According to r²SCAN+U+rVV10, tetragonal Br1 Cs1 I2 Mn1 in I4cm, tetragonal has a formation energy of -1.3 eV per atom.
At the r²SCAN level, orthorhombic Fe5 Ta6 V1 in Cmmm, orthorhombic shows a formation energy of 0.0 eV per atom.